crystal & space group & system & functional & remark & result \\
\hline
LiNbO3-type MgO3Si & - & (11-20) face, 9.7 Å film & PBE+D3(BJ) & doubtful: it includes the strain energy of another functional's geometry & surface energy σ 1.67 J m-2 \\
CuInGe2O6 & R3 & - & MACE-MPA-0 (machine-learned potential) & - & bulk modulus 134 GPa \\